{"formula": "Pb3Mg2S4Se", "sg": "Imm2", "xc": "LDA", "remark": "doubtful: it includes the strain energy of another functional's geometry", "formation enthalpy [eV atom⁻¹]": -0.8}
{"formula": "Co2La2Mg", "sg": "Cmmm", "xc": "SevenNet-l3i5 (machine-learned potential)", "formation enthalpy [eV atom⁻¹]": -0.2}
{"formula": "Fe11Si5", "sg": "Pm-3m", "xc": "HSE06", "remark": "doubtful", "formation enthalpy [eV atom⁻¹]": -0.1}
{"formula": "Al3Ga5Se7S", "sg": "P3m1", "xc": "rev-vdW-DF2", "formation enthalpy [eV atom⁻¹]": -0.7}